crystal & space group & method & result \\
\hline
CdRhGe3 & I4mm & PET-OMat-S (machine-learned potential) & C$_{44}$ 12.74 GPa; Poisson's ratio (Hill) 0.412; polycrystalline P-wave velocity 3.611 km s⁻¹; polycrystalline shear wave velocity 1.396 km s⁻¹; elastic-constant Debye temperature T$_D$ 175.9 K \\
Al2 As7 B3 Ga2 & I$\bar{4}$m2 & PET-MAD-S 1.6 (machine-learned potential) & C$_{44}$ 76.18 GPa; Poisson's ratio (Hill) 0.210; empirical-model Hv 9.420 GPa; polycrystalline P-wave velocity 5.973 km s⁻¹; polycrystalline shear wave velocity 3.617 km s⁻¹; elastic-constant Debye temperature T$_D$ 448.7 K \\